hexagonal N6Ta5 (P63/mcm), fluorine hopping between interstitial positions, at the highest saddle for diffusion in three dimensions, F next to 2 Ta and 4 N, host Ta displaced off the lattice sites; r²SCAN (remark: the real crystal is probably full of vacancies, unlike this ideal one; rough, from a coarse k-mesh); relaxation volume: 16.5 Å^3
single Hf adatom at a close-packed step of Ni(100); RPBE (remark: the same calculation in r2SCAN+rVV10 missed its lab check on barriers; the adatom is metastable, as it's lower once it enters or rearranges the surface); upper-terrace diffusion barrier (hopping): 0.709 eV; diffusion barrier for hopping along the lower step edge: 0.346 eV; step-edge crossing barrier for a downward hop, referenced to the adatom at the upper edge: 1.415 eV; ΔE_ES for the hopping mechanism, E_TS(descent) − E_TS(terrace): 0.887 eV; exchange barrier for interlayer transport down the step, measured from the upper-edge site: 0.538 eV; ΔE_ES for the exchange mechanism, E_TS(descent) − E_TS(terrace): 0.010 eV
(001) facet of monoclinic-phase HfO2, fluorinated to 7.6 bridging F per nm², P atom (bonded to 3 H, and to Hf of the surface) of intact adsorbed PH3, coverage 0.95 per nm²; PBEsol ΔSCF on r2SCAN+rVV10 geometries (remark: its lab check passed, but had no case like this; one of several forms of this termination; the surface is metastable, as it has a lower form); P 2p3/2 BE (vs. E_vac of the adsorbate-free surface, one-point calibration to experiment): 137.07 eV
amorphous In-Ga-Zn oxide (In:Ga:Zn = 3:2:1), O atom (neighbours Ga at 1.93 Å (which has 4 O), Zn at 1.97 Å (4 O), Ga at 2.00 Å (4 O), In at 2.21 Å (5 O); 2.47 Å from the defect) at an O vacancy (charge +2; the missing O was bonded to 2 In, 1 Ga and 1 Zn; nearest metals Ga at 2.0 Å, In at 2.1 Å, Zn at 2.2 Å, In at 2.2 Å and In at 3.4 Å); r2SCAN with a full core hole (remark: such values missed their lab check; a learned potential made the glass); ΔE_onset (O K-edge XAS, relative to the same atom without the defect): 0.26 eV; ΔE_centroid (O K-edge XAS, relative to the same atom without the defect): -0.08 eV
wurtzite GaN (P63mc), Mn on Ga's site next to Sn on Ga's site, net spin 4 μB at charge +1 and 5 μB at charge 0; DD-r2SCAN (remark: such values missed their lab check); reorganisation energy λ for q = +1, starting at the q = 0 equilibrium geometry: 0.64 eV; HR factor, q = +1, starting at the q = 0 geometry: 12; ħω_eff, charge state q = +1, along the +1/0 configuration coordinate: 50 meV; reorganisation energy λ for q = 0, starting at the q = +1 equilibrium geometry: 0.73 eV; HR factor, q = 0, starting at the q = +1 geometry: 13; ħω_eff, charge state q = 0, along the +1/0 configuration coordinate: 50 meV
hydrolysis of the Hf–O bond in the HfO2 cluster model Hf(OH)F2-OHf(OH)3 by H2O in aqueous solution, 3 further explicit waters, in pure water, hydrolysis; ωB97M-V/SMD//B3LYP-D4 (remark: this method missed its lab check; includes the metal's uptake of water; the metal may hold too few waters; forms with a further bridge, which can be much lower, were left out); E_elec(RC) rel. to isolated reactants: -185.9 kJ/mol; electronic barrier to Hf–O bond scission measured from the separated reactants: -124.9 kJ/mol; E_el(product complex) − E_el(separated reactants): -140.4 kJ/mol
the first transition state in the aqueous cleavage of the Si-O bond of Si(CH3)(OH)2-OSi(OH)3 (a cluster model of a low-k organosilicate) by H3PO4 with H3O⁺, 3 further explicit waters, etchant at 1 mol/L, its parts already together, associative path; at this point: Si-O forms and H transfer; B3LYP-D4/C-PCM; distance between the central Si and the leaving O: 1.629 Å; imaginary-mode frequency ν_i (magnitude): 106 cm⁻¹; forming Si–O bond distance: 2.309 Å; ∠(forming bond, bond to LG): 84 deg
Ga-Zn-O in the amorphous phase (Ga:Zn at. ratio 1:2), O atom (neighbours Zn at 1.91 Å (which has 4 O), Ga at 1.95 Å (5 O), Zn at 2.01 Å (4 O), Zn at 2.02 Å (5 O)), defect-free, quenched sample 4; HSE06 ΔSCF on r2SCAN geometries (remark: not checked against measurements; a learned potential made the glass); XPS chemical shift ΔE_b of the O 1s level relative to its mean in the defect-free film: -0.54 eV
gaseous TiCl3(Me-amd), name: trichloro(N,N'-dimethylacetamidinato)titanium; ωB97X-D3(BJ); narrowest Cl–Ti–N angle: 88 deg; largest ∠Cl–Ti–N: 147 deg; N–Ti–N angle: 64 deg
HfO4Zr (Pc), complex of a tungsten atom occupying a hafnium lattice site and a hydrogen interstitial defect (W_Hf–H_i), net spin 1 μB at charge +2 and 2 μB at charge +1, in a metastable form at charge +1; r²SCAN (remark: the pair isn't bound at some charges; the host also self-traps holes; such barriers missed their lab check, and real ones can be far lower); classical barrier for hole capture at charge state +1 (configuration-coordinate diagram): 0.99 eV; Marcus barrier for hole capture in charge state +1: 0.93 eV
SiH3N(CH3)2* → N(CH3)2* + SiH3* on O-precovered, Si-terminated Mo3Si(110) (16.3 O/nm²), 1.35 nm² cell; harmonic transition-state theory on RPBE//rev-vdW-DF2 (remark: the surface itself rearranges; the layer rearranges into a lower form than its reference; it may split as it lands; the barrier may be too high, as the path starts above the reactants' lowest state; counts from the reactant's rearranged layer; the top may be too high, as its layer is in a higher form than the reactant's; the search may have missed a lower arrangement of the layer; may include a further rebuilding of the surface; may be too fast, as any rise to the separated fragments isn't counted); log10 of the rate constant of the forward reaction in s⁻¹ at 200 °C: -17.3; log10 of the rate constant of the forward reaction in s⁻¹ at 300 °C: -12.1; log10 of the rate constant of the forward reaction in s⁻¹ at 400 °C: -8.4
gas-phase abstraction TaH3Cp2 + CH3 → TaH2Cp2 + CH4; ωB97X-D3(BJ); Ta–H bond distance (reacting bond, first reactant): 1.77 Å; Ta-H Mayer BO (reacting bond, reactant 1): 0.92; q_Hirshfeld(Ta) in the first reactant: 0.25 e
Ga-Zn-O in the amorphous phase (Ga:Zn at. ratio 2:1), O atom (bonded to 2 Ga and 1 Zn; 2.71 Å from the defect) at an O vacancy holding one H (charge -1; as H on metal; the missing O was bonded to 3 Ga; nearest metals Ga at 1.5 Å, Ga at 2.0 Å, Zn at 2.7 Å, Ga at 2.8 Å and Zn at 3.4 Å); r²SCAN (remark: such values missed their lab check; a learned potential made the glass; metals trap two of the electrons); nuclear quadrupole coupling constant C_Q of ¹⁷O: -5.03 MHz; asymmetry parameter η of the electric field gradient tensor: 0.83
RuAl(110) surface carrying 9.0 F atoms per nm² on its terrace, etch step *RuF3 + *F → RuF4(g) (the Ru is an adatom, and takes F from the terrace), 1.00 nm² cell; r2SCAN+rVV10 (remark: not checked against measurements; includes a rearrangement of the surface; its electronic state is in doubt; other bonds change too; r2SCAN+rVV10's magnetism here may be an artefact; the open-shell product is less sure); energy of the desorbed gaseous product relative to its adsorbed state: 4.34 eV
Ti_ad on free-standing ML TiS3; HSE (remark: depends on the cell's size; the same atoms are lower as another defect; such values missed their lab check); (1+/0) charge transition level above the VBM: 0.53 eV; (1+/0) charge transition level below the CBM: 0.56 eV; (+1/0) transition level referenced to vacuum: -5.23 eV
gas-phase reaction SiH2I2 + (CH3)2NNH2 → SiH2INHN(CH3)2 + HI; CCSD(T)//ωB97X-D3(BJ); Δ_rH(298 K): 7.0 kJ/mol
α-cristobalite SiO2(101) with a single-silanol density of 4.9 nm⁻², reaction O-H* + O-SiH3* → (O)2SiH2* + H2 (later ligand exchange; following O-H* + SiH3(NiPr2) → O-SiH3* + HNiPr2; the grafted Si is bonded to one O of the surface), 1.63 nm² cell; r2SCAN+rVV10; ZPE correction to the forward activation energy: -0.07 eV; ZPE correction to the reaction energy, to the separated products: -0.19 eV
NH3-assisted Si(NHSiH3)2(NH2)-NHSiH3 + H2O reaction (aqueous Si–N cleavage, silicon nitride cluster model), 3 further explicit waters, etchant at 1 mol/L, associative path; ωB97M-V/SMD//B3LYP-D4 (remark: this method missed its lab check; in ωB97M-V/SMD it lies below a neighboring minimum, so is no barrier from that side); ΔG_TS4 relative to the sum of the isolated reactants (H transfer, T = 25 °C): 57.8 kJ/mol
Ga-Zn-O in the amorphous phase (Ga:Zn at. ratio 1:1), Ga atom (with a share of the trapped electrons; neighbours O at 1.83, 1.91 and 1.97 Å; nearest metal Zn at 2.34 Å; 4.07 Å from the defect) at interstitial H (charge -1; as a hydroxyl; nearest metals Zn at 2.2 Å, Zn at 2.3 Å, Zn at 2.4 Å, Zn at 2.5 Å and Zn at 2.8 Å); HSE06 on r2SCAN geometries (remark: such values missed their lab check; a learned potential made the glass; metals trap two of the electrons; includes a lasting rearrangement of the glass; the sign means little, as η is near 1); ⁷¹Ga C_Q: -31.4 MHz; asymmetry parameter η of the electric field gradient tensor: 0.94
V_Ge near the interface of SiO2 on strain-relaxed Si0.25Ge0.75(001), 9.0 Å into the Si0.25Ge0.75 from interface 2, at a site bonded to 3 Ge + 1 Si; HSE (remark: one site in one model); net spin polarization N↑ − N↓ in charge state 0: 0.00 μB; minimum cross-vacancy Si-Ge distance, q = 0: 3.06 Å
AlH(CH3) adsorbed on the CH3CH(CH3)O-precovered Al-terminated Al3Ti(110) surface (3.6 CH3CH(CH3)O/nm²), 1.4 nm² cell; optB88-vdW//rev-vdW-DF2 (remark: the same calculation in rev-vdW-DF2 missed its lab check on clean surfaces; the layer rearranges into a higher form than its reference, and a lower one may exist); formation energy relative to Al(s) and CH4(g): -0.54 eV; adsorption energy difference from the bare surface (positive if weaker): -0.28 eV
glassy Ga2O3, Ga atom (with a share of the trapped electrons; neighbours O at 1.82, 1.90 and 2.01 Å; nearest metal Ga at 2.48 Å; 1.53 Å from the defect) at an O vacancy with one H 2.6 Å away (charge -1; as H on metal; the missing O was bonded to 4 Ga; the metals nearest to the vacant site are Ga at 1.5 Å, Ga at 1.8 Å, Ga at 2.3 Å, Ga at 2.3 Å and Ga at 3.3 Å); HSE06 on r2SCAN geometries (remark: such values missed their lab check; a learned potential made the glass; metals trap two of the electrons); ⁷¹Ga C_Q: -33.5 MHz; asymmetry parameter η of the electric field gradient tensor: 0.37
amorphous oxide with a metal composition of In:Ga:Zn = 2:3:1, O atom (bonded to 3 Ga; 2.67 Å from the defect) at an O vacancy holding one H (charge +1; as H on metal; the missing O was bonded to 1 In and 2 Ga; nearest metals Ga at 1.8 Å, In at 1.9 Å, Ga at 2.8 Å, Ga at 3.3 Å and Ga at 3.4 Å); LAK on r2SCAN geometries (remark: such values missed their lab check; a learned potential made the glass; the sign means little, as η is near 1); nuclear quadrupole coupling constant C_Q of ¹⁷O: -2.75 MHz
reaction Rh(cod)(Cp)* → Rh(cyclo[CH2CH2CHCHCH2CHCHCH])(Cp)* + H* on Rh(211) precovered with 7.9 O per nm², 1.78 nm² cell, cod: 1,5-cyclooctadiene; harmonic transition-state theory on r2SCAN+rVV10//rev-vdW-DF2 (remark: the same calculation in rev-vdW-DF2 missed its lab check on clean surfaces' barriers; the surface itself rearranges; the layer rearranges into a higher form than its reference, and a lower one may exist; an adsorbate's ring lies on the surface, and has nearly left its metal; the barrier may be too high, as the path starts above the reactants' lowest state; the slab's lower magnetic state isn't used; may be too fast, as any rise to the separated fragments isn't counted); log10 of the rate constant of the forward reaction in s⁻¹ at 200 °C: 2.2; log10 of the rate constant of the forward reaction in s⁻¹ at 300 °C: 4.0; log10 of the rate constant of the forward reaction in s⁻¹ at 400 °C: 5.3
amorphous In-Ga oxide (In:Ga = 2:1), O atom (bonded to 2 In and 2 Ga; 3.94 Å from the defect) at interstitial H (charge +1; as a hydroxyl; nearest metals In at 2.3 Å, Ga at 2.4 Å, Ga at 2.7 Å, In at 3.0 Å and In at 3.2 Å); r²SCAN (remark: not checked against measurements; a learned potential made the glass; without the cell's charged background, about 0.2 eV higher per unit of positive charge; with the core hole its sign may differ); initial-state O 1s core-level shift (CLS) from the mean O binding energy in the defect-free film: -0.01 eV; change in the atom's initial-state O 1s binding energy on introducing the defect: -0.02 eV
Al,H-codoped polar orthorhombic ZrO2 (Pca2₁) with Al on 6.25% of cation sites and H on 3.12% of anion sites, stress-free, one quasi-random Zr30Al2O62H2 cell, uniform polarization reversal with the polar and spacer layers swapping roles; r²SCAN (remark: not checked against measurements); energy barrier for polarization reversal: 37.0 meV per formula unit; energy of the polarization-reversed state with respect to the starting state, for a fixed dopant arrangement: 30.1 meV per formula unit; c-axis spontaneous polarization, half the polarization change on switching: 43.3 μC cm⁻²
AsIn, cadmium atom occupying an indium lattice site (CdIn), charge -1, no free-carrier scattering, 1e20 defects/cm³; PBEsol (partly with r2SCAN force constants) + T-matrix and Boltzmann transport (remark: the same calculation in r2SCAN missed its lab check on dopants that give free carriers; the defect's scattering is probably a little low; the host's gap nearly or wholly closes in this functional); mode-averaged phonon-defect scattering rate at 0.5 THz with only the interatomic force constants (IFCs) perturbed: 0.020 ns⁻¹; mode-averaged phonon-defect scattering rate at 1 THz with only the interatomic force constants (IFCs) perturbed: 1.5 ns⁻¹; mode-averaged phonon-defect scattering rate at 1.5 THz with only the interatomic force constants (IFCs) perturbed: 21 ns⁻¹; mode-averaged phonon-defect scattering rate at 2 THz with only the interatomic force constants (IFCs) perturbed: 23 ns⁻¹
clean Si0.75Ge0.25(001)-2×1, band of the bend of SiH bonded to three Si (2 modes per cell) at the reacting site after the step AsH3(g) → AsH2* + H* (at the two atoms of one dimer (bare Si and bare Si)), 2.4 nm² cell; r2SCAN+rVV10 (remark: the product may have lower forms); min. harmonic freq. in the band: 614 cm⁻¹; harmonic wave number of the uppermost mode in the band: 627 cm⁻¹
amorphous oxide with a metal composition of In:Ga:Zn = 2:1:3, O atom (bonded to 1 In and 3 Zn; 3.90 Å from the defect) at an O vacancy holding one H (charge +1; as H on metal; the missing O was bonded to 1 In and 2 Zn; nearest metals Zn at 1.8 Å, In at 2.0 Å, Zn at 2.6 Å, Zn at 3.4 Å and Zn at 3.4 Å); r²SCAN (remark: not checked against measurements; a learned potential made the glass; without the cell's charged background, about 0.2 eV higher per unit of positive charge; with the core hole its sign may differ); initial-state O 1s core-level shift (CLS) from the mean O binding energy in the defect-free film: -0.46 eV; change in the atom's initial-state O 1s binding energy on introducing the defect: -0.01 eV
decomposition of adsorbed CHCHCCCHCHC to adsorbed CCHCHCC and adsorbed C2H2 on the Ir(100) surface; rev-vdW-DF2; d_TS(C–C) of the breaking bond: 2.02 Å; magnitude of the TS imaginary frequency with the slab atoms held fixed: 468 cm⁻¹; total net Bader charge of the adsorbed species in the TS geometry: -1.02 e; ZPE correction to the forward barrier: -0.07 eV
bare Al(111), C atom (in C2H4; bonded to 2 H and C, and to Al of the surface; one of 2 alike) of the adsorbed product of the step Et* → CH2=CH2* + H* (earlier: Et is adsorbed alone), coverage 0.91 per nm²; r2SCAN on r2SCAN+rVV10 geometries (remark: the product may have lower forms); ground-state partial charge on C from Bader analysis: -0.61 e; final-state Bader charge of C, including the core-hole charge: -1.30 e; adsorbate's uptake of Bader electrons in response to core ionisation (overstates the charge transfer): 0.52
thermal-mode ALD of TiN, step 1 TiI4, step 2 (CH3)3CNH2, on the TiN(100) growth surface with both N and Ti in the terminating layer, doses: 10 Pa for 2 s then 100 Pa for 10 s, with 5 s purges; a mean-field microkinetic model on optB88-vdW//rev-vdW-DF2 (worse than guessing on published processes) (remark: this model missed its lab check; the model lacks some of a nitride's states, so a lack of growth may be false; no growth of TiN; that may be false, as this functional puts deposition too far uphill); net number of N atoms deposited per unit area per cycle at 100 °C: 0.00 atoms/nm²; net number of Ti atoms deposited per unit area per cycle at 100 °C: 0.00 atoms/nm²; net number of N atoms deposited per unit area per cycle at 200 °C: 0.00 atoms/nm²; net number of Ti atoms deposited per unit area per cycle at 200 °C: 0.00 atoms/nm²; net number of N atoms deposited per unit area per cycle at 300 °C: 0.00 atoms/nm²; net number of Ti atoms deposited per unit area per cycle at 300 °C: 0.00 atoms/nm²